First-principles data

Compound  Symmetry  Method  Remark  Result
CoSiO3  R-3, rhombohedral  r2SCAN+U  -  computed direct band gap 3.37 eV
Ga2Si3O9  P-1, triclinic  DFT-r2SCAN  -  E_f -2.5 eV atom⁻¹
(10-11)-oriented Ba2Pd6Si surface  R-3m, rhombohedral  RPBE  on (10−11), C next to Pd, O to Ba and Pd  E_ads(dissociated CO2, adjacent fragments, RPBE) 0.28 eV
Ba2RhO4  I4/mmm, tetragonal  DFT-r2SCAN  -  shear elastic modulus 50 GPa; tensile modulus 132 GPa
FeGa  P4/mmm  OFR2  -  E_f -0.1 eV atom⁻¹
(0001)-oriented Ru4B3 surface  P63mc, hexagonal  DFT-r2SCAN  -  surface energy γ 2.7 J/m²
SrNi2  P-3m1, trigonal  r2SCAN+rVV10  the magnetic order is undecided  site magnetic moment (max.) 0.43 μ_B; magnetization 0.09 T; magnitude of the spin polarisation P at the Fermi energy 33 %; energy gain of the FM state over the most stable alternative spin configuration 0.0 meV per magnetic atom
Pt4Sn  P4/m, tetragonal  DFT-PBEsol  -  E_f -0.3 eV atom⁻¹
Sc2Hf3N6  C2/m, monoclinic  DFT-r2SCAN  -  bulk modulus B0 198 GPa
Bi2In13Se21  R-3, rhombohedral  DFT-r2SCAN  -  mass per unit volume 5.46 g/cc; energy relative to competing phases 49 meV per atom; energy of cohesion 3.08 eV atom⁻¹; electronic density of states at the Fermi level N(EF) 0.17 per eV per atom
(110)-oriented TiPt2 surface  Immm, orthorhombic  DFT-r2SCAN  -  vacuum work function 4.7 eV
NaScSnO4  Pmc21, orthorhombic  DFT (LDA)  -  E_f -2.7 eV atom⁻¹